## Ba2BiTaO6 [C2/m], -3% biaxial strain in the (010) plane
HLE16 results
direction-averaged hole mass m$_h$ (harmonic mean): 0.435 m₀

## In$_2$AlTeSe$_2$ [Cm]
HSE06+D3 results
cell volume per atom: 30.5 A^3/atom

## Ni$_3$Ag$_3$Ga$_2$ [Pmmm]
r²SCAN+rVV10 results
D(E) averaged from about 0.2 eV below to about 0.2 eV above E$_F$: 0.399 states/eV per atom

## thiourea (CH4N2S) [Pnma], -1.2% uniaxial strain along [001]
r2SCAN meta-GGA results
direction-averaged hole mass m$_h$ (harmonic mean): 1.384 m₀

## TiAg$_2$Al [P4/mmm]
HSE06 hybrid DFT results
magnetic moment: 0.33 Bohr magnetons per atom

## Ni$_2$CuTe$_6$ [C2/m]
r²SCAN+D3(BJ) results
remark: doubtful
c: 8.575 Å

## Na2Zn2AsP [P-4m2]
TPSS results
remark: doubtful: the gap is so narrow that the bands may be inverted
direction-averaged hole mass m$_h$ (harmonic mean): 0.073 m₀

## ordered LaSbO$_2$I$_{1.5}$Br$_{0.5}$ [I4mm]
rev-vdW-DF2 results
calculated bandgap energy: 1.20 eV

## Sc5AlB2N8 [P3m1], at 3 GPa
r2SCAN meta-GGA results
cell volume per atom: 11.8 A^3/atom

## RbTe [Pbam]
PBEsol+D3(BJ) results
calculated direct gap E$_g$,dir: 0.857 eV

## TaMoCo$_4$Al$_2$ [P4/mmm], +0.75% biaxial strain in the (001) plane
GGA-PBEsol results
lattice parameter a: 4.161 Å
c: 5.820 Å
volumetric mass density: 9.338 g/cm^3
⟨d$_{NN}$⟩: 2.533 Å
shortest Mo–X distance (X in the first shell): 2.528 Å
maximum distance from Mo to its first-shell neighbors: 2.528 Å

## KLiSn4I10 [I422]
optB88-vdW results
formation enthalpy: -1.05 eV/atom